Computed values

- C6Ta3Ti2V (P-1), Nb atom occupying a Ta lattice site (site 2 of 2), 1 in 6: r2SCAN+rVV10+SOC density of states within about 0.4 eV of the Fermi level 0.341 states/eV per atom
- Cu2GaTi3 (110) surface (P4/mmm), 5.9 Å film: PET-OMat-S (machine-learned potential) surface energy 1.6 J/m²
- OTeZr (P4/nmm): DFT-PBEsol (remark: doubtful: it includes the strain energy of another functional's geometry) formation energy -2.2 eV per atom
- Ag2F10Mg3Zn (Cm): DFT-r2SCAN energy of mixing from Mg2AgF5 and Zn2AgF5 in the Cmcm structure 0.138 meV/atom
- CaBi2S4 (R-3m), sheet, 2 layers: HSE06+D3 mean distance to the nearest neighbour 2.760 Å, height between the outermost atoms 22.64 Å, mean spacing of the layers 12.79 Å
- C4MoNb6Ta (P3m1), neutral N interstitial, 48-atom cell: HSE12s density of states within about 0.4 eV of the Fermi level 0.302 states/eV per atom
- Mg3La2YAg3 (Amm2): DFT-HSE06 theoretical band gap 0.0 eV
- TiRh4ZnInGa (I-4m2): DFT-PBEsol volume 14 Å³ per atom
- Mo3Ta3V2 (Immm): DFT-PBEsol theoretical band gap 0.0 eV
- H4NI (P4/nmm): HSE06+D3 shear modulus (Hill average) 7.13 GPa, Young's modulus (Hill average) 17.77 GPa, elastic constant C11 22.74 GPa, elastic constant C12 12.38 GPa, elastic constant C13 4.36 GPa, elastic constant C33 19.49 GPa
- BaGe2Mn2 (100) surface (I4/mmm), 6.0 Å film: DFT-HSE06 density of states within about 0.2 eV of the Fermi level 0.299 states/eV per atom, spin polarisation near the Fermi level 6.70 %, largest spin moment on one atom 3.593 μB
- Ni4PdPt3 (110) surface (P4mm), 3.8 Å film: DFT-r2SCAN (remark: doubtful) surface energy 2.2 J/m²
- AlHg2KS4 (010) surface (I222), 11.2 Å film: DFT-PBEsol ionization energy 6.3 eV
- CoGeNi2PtSi (Imm2): DFT-HSE06 (remark: doubtful: it includes the strain energy of another functional's geometry) formation energy -0.3 eV per atom
- AsCaHZn (11-20) surface (R-3m), 8.2 Å film: PET-OMat-S (machine-learned potential) surface energy 0.6 J/m²
- Al3MnSi2Zr3 (P-62m): SevenNet-l3i5 (machine-learned potential) shear modulus (Hill average) 49.28 GPa, Young's modulus (Hill average) 130.3 GPa, elastic constant C11 171.8 GPa, elastic constant C12 85.30 GPa, elastic constant C13 103.3 GPa, elastic constant C33 175.2 GPa